Simulation summary

restructured bare (0001) surface of β-Si3N4 following adsorption of 6.0 molecules of HF per square nanometer, 1.50 nm² cell / r²SCAN+rVV10 (remark: a rebuilt layer, which a real surface needn't reach; from a provisional projection) / ⟨ICOHP⟩ of intact N–Si back bonds, before modification, surface N sites taking up 1 added H -8.06 eV / final-state average ICOHP of the unbroken back bonds to Si of surface N atoms having 1 added H neighbours -8.65 eV